| Crystal | Symmetry | System | Method | Remark | Formation energy (EF = Eg/2) [eV] |
|---|---|---|---|---|---|
| triclinic Ba4La3F17 | P1 | Va_F center, 1a site (0.52, -0.0, 0.83), most favorable growth conditions for the defect | r2SCAN with HSE06 band edges | further charges may be stable | -2.71 |
| cubic zinc thioindate | Fd-3m | Sn_In center, growth conditions giving the lowest defect formation energy | r2SCAN with HSE06 band edges | further charges may be stable | -0.17 |
| orthorhombic antimony sesquioxide | Pccn | Cu_i center, growth conditions giving the lowest defect formation energy | r2SCAN with HSE06 band edges | - | 1.29 |
| monoclinic Sc2Se2S | C2/m | S_i center, growth conditions giving the lowest defect formation energy | r2SCAN with HSE06 band edges | further charges may be stable | 1.62 |
| ScNbO4 | Pnc2 | Zr on Sc's site, in the growth that favours it most | r2SCAN with HSE06 band edges | further charges may be stable | -1.33 |
| triclinic Rb4Th2(P2Se6)3 | P-1 | Br_Se center, 2i site, fractional coordinates 0.27, 0.03, 0.98, growth regime where this defect forms most readily | r2SCAN+rVV10 with HSE06 band edges | - | 0.98 |
| rhombohedral HfNb3O6 | R-3 | Va_O center, 18f (0.02, 0.2, 0.67), growth conditions giving the lowest defect formation energy | r2SCAN with HSE06 band edges | further charges may be stable | 1.94 |
| Cs2Rb3Br5 | C2/m | Sr on Rb's site, site 2a at 0 0 0, in the growth that favours it most | r2SCAN+rVV10 with HSE06 band edges | - | -2.01 |
| trigonal SrGeTeO6 | P312 | Cr_Te center, growth conditions giving the lowest defect formation energy | r2SCAN with HSE06 band edges | further charges may be stable | 2.45 |
| KPO3 | P21/c | Cl on O's site, site 4e at 0.27 0.55 0.03, in the growth that favours it most | r2SCAN with HSE06 band edges | - | 1.48 |
| hexagonal La3ZnGaSe7 | P63 | Ni_Zn center, growth conditions giving the lowest defect formation energy | r2SCAN+rVV10 with HSE06 band edges | - | -0.39 |
| monoclinic lanthanum diselenide | P21/c | Va_La center, growth conditions giving the lowest defect formation energy | r2SCAN+rVV10 with HSE06 band edges | further charges may be stable | 0.95 |
| tetragonal BiGa2S4 | P4/nnc | Cl_S center, growth conditions giving the lowest defect formation energy | r2SCAN with HSE06 band edges | further charges may be stable | 0.63 |
| anti-CdCl2-type Cs2O | R-3m | N on O's site, in the growth that favours it most | r2SCAN+rVV10 with HSE06 band edges | - | 2.34 |
| monoclinic barium dioxide | C2/c | Va_O center, host decomposition products as atomic reservoirs | r2SCAN with HSE06 band edges | further charges may be stable | 0.11 |
| cubic Zn3BeSe4 | P-43m | Al_Be center, growth conditions giving the lowest defect formation energy | r2SCAN with HSE06 band edges | - | -0.14 |
| rhombohedral ScInS2 | R-3m | In_i center, growth conditions giving the lowest defect formation energy | r2SCAN with HSE06 band edges | - | 0.76 |
| monoclinic Ag2CdSiTeSe3 | Cm | H_i center, growth conditions giving the lowest defect formation energy | r2SCAN+rVV10 with HSE06 band edges | - | 1.56 |
| macedonite (lead(II) titanate) | - | Ru_i center, growth conditions giving the lowest defect formation energy | r2SCAN with HSE06 band edges | further charges may be stable | 3.02 |
| cubic trisodium trithioarsenite | P213 | Na_i center, growth conditions giving the lowest defect formation energy | r2SCAN with HSE06 band edges | further charges may be stable | 1.52 |
| Li4SrP2 | R-3m | Sr vacancy, in the growth that favours it most | r2SCAN with HSE06 band edges | further charges may be stable | 1.71 |
| cubic ordered Cd0.75Zn0.25Te | P-43m | Va_Te center, growth conditions giving the lowest defect formation energy | r2SCAN+rVV10 with HSE06 band edges | - | 1.56 |
| orthorhombic LiSi2N3 | Cmc21 | N_i center, growth conditions giving the lowest defect formation energy | r2SCAN with HSE06 band edges | - | 5.74 |
| monoclinic barium hexaselenodiphosphate(IV) | P21/c | Sb_Se center, Wyckoff position 4e (0.33, 0.52, 0.26), at the chemical potential limit most favorable to the defect | r2SCAN+rVV10 with HSE06 band edges | - | 1.56 |